RbLi2CrO4 in I-42m, spins alternating (110) planes by v2-sregTM -> magnetic moment 0.00 μB per atom
Ca2IrInO6 in C2/m, same cell size and shape as Sr2IrInO6 by DFT-HSE06 -> magnetic moment 0.20 μB per atom
Cr4Co2CAs in P-3m1, same cell size and shape as Cr4Zn2CAs by HISS -> magnetic moment 2.55 μB per atom
ordered MnRu2Sb0.25As0.75 in Pm-3m, uniaxial [001] strain of -1.5% by DFT-r2SCAN -> magnetic moment 1.00 μB per atom